Task: estimate the r2SCAN+SOC result for Sr2Mn2CuAs2O2 [I-4m2].
Answer: mL(As) with spins along the c direction 0.005 Bohr magnetons

Q: What does r2SCAN+SOC give for MnCo₅Ga₂ [I4/mmm]?
A: The mL(Mn) with spins along the c direction is 0.018 Bohr magnetons and the local orbital moment on Mn for spin quantisation along the a axis is 0.015 Bohr magnetons.